Calculated properties

compound & space group & method & bulk modulus K [GPa] \\
\hline
trigonal Zn$_{4}$Hg$_{4}$S$_{4}$Te$_{3}$Se & P3m1, no. 156 & Stillinger-Weber (force field) & 68 \\
rhombohedral Ca$_{3}$La$_{3}$Cd$_{2}$ & R$\bar{3}$m, no. 166 & DFT (PBEsol) & 30 \\